{"compound": "monoclinic La6As3PS2", "space_group": "C2/m, No. 12", "method": "r2SCAN+rVV10", "real permittivity ε′ at 633 nm": 8.5, "imaginary permittivity ε″ at 633 nm": 3.9}
{"compound": "TbCmV2O8", "space_group": "I-4m2", "method": "r²SCAN", "electron effective mass [m_e]": 1.10}
{"compound": "CsCmO3", "space_group": "Pm-3m", "method": "r²SCAN", "main component Vzz of the EFG tensor at Cs [×10²¹ V/m²]": 0.00, "electric field gradient Vzz at Cm [×10²¹ V/m²]": 0.00, "main component Vzz of the EFG tensor at O [×10²¹ V/m²]": 7.65, "ηQ(O)": 0.00, "size of the O NMR quadrupolar coupling CQ [MHz]": 4.73, "O NQR frequency ν_NQR (highest line) [MHz]": 1.42}
{"compound": "monoclinic Fe2SbSe3", "space_group": "Pm, No. 6", "method": "r²SCAN", "single-crystal elastic constant C44 [GPa]": 36.7, "single-crystal elastic constant C55 [GPa]": 49.1, "single-crystal elastic constant C66 [GPa]": 37.4, "single-crystal elastic constant C15 [GPa]": 18.1, "single-crystal elastic constant C25 [GPa]": 3.8, "single-crystal elastic constant C35 [GPa]": 16.4}
{"compound": "triclinic PtC6N4H12Cl2", "space_group": "P-1, No. 2", "method": "r2SCAN+rVV10 shifted to the HSE06 gap", "principal refractive index at 589 nm (43° from a)": 1.61, "refractive index for 589 nm light polarised at an angle of 30° to the b-axis": 1.76, "n(589 nm) at 37° from c": 1.98}
{"compound": "triclinic C4H14F6N8S2Si", "space_group": "P-1, No. 2", "method": "r²SCAN", "r2SCAN band gap without spin-orbit coupling [eV]": 3.49}
{"compound": "monoclinic Sr5P8", "space_group": "C2/m, No. 12", "method": "r2SCAN+SOC", "valence-band spin splitting Δv [meV]": 0.00, "spin-splitting parameter α of the valence band [eV Å]": 0.00, "spin splitting of the conduction band [meV]": 0.00, "conduction band spin splitting parameter αc [eV Å]": 0.00}
{"compound": "Mg2Ga2S5", "space_group": "P-3m1", "method": "HSE", "calculated smallest direct band-gap energy Eg,dir [eV]": 2.37, "bandgap calculated with spin–orbit coupling (SOC) [eV]": 2.34}
{"compound": "orthorhombic MoRhP", "space_group": "Pnma, No. 62", "method": "r²SCAN", "main component Vzz of the EFG tensor at P [×10²¹ V/m²]": -3.13, "ηQ(P)": 0.84}
{"compound": "orthorhombic CrMn3N", "space_group": "Pmn21, No. 31", "method": "r²SCAN", "average QTAIM atomic volume of Cr [Å^3]": 13.4, "average QTAIM atomic volume of Mn [Å^3]": 12.9, "average QTAIM atomic volume of N [Å^3]": 9.9}
{"compound": "BaPuBr6", "space_group": "R-3", "method": "r2SCAN+U", "net spin moment [Bohr magnetons per atom]": 0.50}
{"compound": "triclinic BaLaCdNbO6", "space_group": "P1, No. 1", "method": "r²SCAN", "splitting of the top two valence bands [eV]": 0.11}